TASK gives an O-vacancy center plus extra F in the near-interface region of the GeO2/Ge(001) structure (in the amorphous GeO2, 0.4 Å away from interface 1) (remark: one site in one model; the same calculation in HSE06 missed its lab check) an E(+1/-1) − E_V, with E_V of Ge of 0.55 eV.